First-principles data

We ran r²SCAN+rVV10 on Hf2ZrS4Se2 in Cm (remark: doubtful: it includes the strain energy of another functional's geometry) and found that its energy of mixing from Hf3S4Se2 and Zr3S4Se2 in the P31m structure is 0.552 meV/atom.